{"formula": "cubic Cd2Ge", "sg": "Fm-3m, cubic", "xc": "DFT-PBEsol", "bulk modulus B_0 [GPa]": 57}
{"formula": "tetragonal Pb2AlNbO6", "sg": "P4/mmm, tetragonal", "case": "ε_biax = +2% in the (100) plane, all other strains zero", "xc": "DFT-PBE", "strain-induced change in total energy [meV per atom]": 10.82, "mean in-plane stress σ_∥ (positive = tensile) [GPa]": 6.969}
{"formula": "tetragonal Rb2PbCdF6", "sg": "P4/mmm, tetragonal", "xc": "AM05", "atomic volume [Å3/atom]": 20.3}
{"formula": "monoclinic Na2Bi2S3Te", "sg": "Cm, monoclinic", "case": "uniaxial strain ε = -0.8% along [100]", "xc": "PBE0@PBE", "computed band-gap energy [eV]": 2.32}